First-principles data

We ran MACE-MPA-0 (machine-learned potential) on the neutral Vac_Zn defect (site 2 of 4) in MgO3Zn2 (No. 156) (pure-element reservoirs, 36-atom supercell) and found that its defect formation energy is 4.39 eV.
When the neutral H_i defect in 1T-hafnium diselenide (No. 164) ((0001) biaxial strain ε = +0.8%, 27-atom cell, Hf-rich limit) is calculated with MACE-MPA-0+D3(BJ) (machine-learned potential), the defect formation energy is 0.57 eV.
When the neutral Vac_La defect in CsLaS2 (No. 166) (28-atom supercell, +2% in-plane biaxial strain, (0001)-oriented in the ordered crystal's frame, pure-element reservoirs) is calculated with PBE (remark: doubtful: it includes the strain energy of another functional's geometry), the defect formation energy is 9.83 eV.
We ran PBEsol+D3 on a neutral In vacancy (site 1 of 2) in InAl2N3 (Cm) (36-atom cell, from the pure elements) (remark: doubtful: it includes the strain energy of another functional's geometry) and found that its defect formation energy is 6.32 eV.
We ran PBEsol on the neutral Vac_O defect (next to 2 Al and 1 Si) in Al2Ga2O8Si (No. 12) (pure-element reservoirs, 26-atom supercell) and found that its defect formation energy is 6.66 eV.
When a neutral Pd vacancy in MnP-type PdGe (Pnma) (32-atom cell, Ge-rich) is calculated with r²SCAN (remark: doubtful: it includes the strain energy of another functional's geometry), the defect formation energy is 0.75 eV.
We ran SevenNet-l3i5 (machine-learned potential) on the neutral P_Al defect (3-fold site) in AlGa2N2P (No. 8) (pure-element reservoirs, 24-atom supercell) and found that its defect formation energy is 2.67 eV.
When the neutral Vac_Ti defect in CsCl-type RuTi (Ru-rich environment, 32 atoms per supercell) is calculated with revTPSS (remark: doubtful: it includes the strain energy of another functional's geometry), the defect formation energy is 3.03 eV.